First-principles data

Within rev-vdW-DF2//r²SCAN+rVV10, the reaction Ru(tmm)(CO)3 → Ru(tmm)(CO)2* + CO (Ru(tmm)(CO)3 = tricarbonyl(trimethylenemethane)ruthenium) at a full inhibitor layer of methanesulfonic acid (bound by MeSO3H + OH* → CH3SO3* + H2O; 3.4 per nm²), less one molecule per cell, on amorphous SiO2 with 4.1 OH per nm² (1.45 nm² cell) (remark: not checked against measurements; one patch of a glass that a learned potential made; the slab has a lower form) is found to have a saddle-point energy relative to the isolated reactants of 1.24 eV, an activation barrier relative to the adsorbed state of 1.99 eV and an inhibitor-induced shift in transition-state energy (inhibited minus uninhibited surface, each at its best site) of 0.15 eV.